DFT results

crystal & symmetry & case & functional & remark & Franck–Condon energy E$_{FC}$ in final charge state 0, from the ground-state geometry of initial charge state +1 [eV] \\
\hline
monoclinic hafnium oxide & P2$_1$/c, monoclinic & ($\mathrm{Si_{Hf}}$ + $\mathrm{H_{i}}$) complex, overall spin moment 0 μB when the defect charge is +1, 1 μB when it is 0 & HISS & one charge is never the lowest (negative U); from an extrapolated curve; such values missed their lab check & 2.71 \\